4H-SiC (#186), Be-on-C substitution, 4H polytype, quasi-cubic (k) C site, charge +4, Be relaxed off the site, like an interstitial beside a vacancy by HSE06 (partly with r2SCAN force constants) + T-matrix (remark: not checked against measurements; the defect's scattering is probably a little low; a weak resonance can come from the cell's size; from a small supercell, whose images affect the defect strongly) -> resonant frequency of phonon–defect scattering 4.5 THz